Computed values

Crystal; Space group; Theory; Result
Cu2MgIn2S5; Cm; r²SCAN shifted to the HSE06 gap; "refractive index at 589 nm (along b) 2.59; refractive index at 589 nm (at 40° from c) 2.71; refractive index at 589 nm (at 24° from a) 2.77"
TlBi4F13; I-4; r2SCAN; "energy above hull 0.0 meV/atom; cohesive energy 3.80 eV/atom; density 7.95 g/cm³; formation energy with spin-orbit coupling -2.401 eV/atom"